Simulation summary

Q: What does r2SCAN give for BaMgAu4In2 in R-3m, rhombohedral?
A: The atomic volume is 23.3 Å³/atom.